Simulation summary

Calculations on In on Al's site near the interface of amorphous Al2O3 on amorphous In3GaZn2O8 (5.3 Å into the amorphous Al2O3 from interface 1, at a site bonded to 5 O) with TASK (remark: one site in one model; shallow levels aren't counted) yield a charge state stable throughout the band gap of amorphous In3GaZn2O8 of 0.00 e. Calculations on Hf on In's site near the interface of amorphous HfO2 on amorphous In3GaZn2O8 (2.4 Å into the amorphous In3GaZn2O8 from interface 1, at a site bonded to 6 O) with HSE06 hybrid DFT (remark: one site in one model; shallow levels aren't counted) yield a charge state stable throughout the band gap of amorphous In3GaZn2O8 of 1 e.